First-principles data

We ran r2SCAN on Ru<sub>3</sub>Al<sub>2</sub>Si<sub>3</sub> (space group P-1, triclinic) and found that its elastic constant (C45) is -0.3 GPa, its elastic constant (C46) is 7.5 GPa and its elastic constant (C56) is 5.0 GPa.
When La<sub>6</sub>NbO<sub>12</sub> (space group R-3, rhombohedral) is calculated with r2SCAN, the mean Bader charge (La) is 2.14 e, the mean Bader charge (Nb) is 2.87 e and the mean Bader charge (O) is -1.31 e.